{"formula": "monoclinic HfGeSi4N8", "sg": "Pm", "xc": "LAK", "remark": "doubtful: it includes the strain energy of another functional's geometry", "ΔE_mix vs. Pm GeSi2N4 and Pm HfSi2N4 [meV atom⁻¹]": 17.78}